Calculated properties

MACE-MPA-0 (machine-learned potential) run on Ti4NbCu3 (P4/mmm) finished: elastic constant C44 = 55.50 GPa, Poisson's ratio (Hill average) = 0.401
SevenNet-0 (machine-learned potential) run on BaRh3Ge2 (P6/mmm, no. 191) finished: elastic constant C44 = 55.58 GPa, Poisson's ratio (Hill average) = 0.350, longitudinal speed of sound in a polycrystal = 4.535 km/s, transverse speed of sound in a polycrystal = 2.179 km/s, elastic Debye temperature = 274.5 K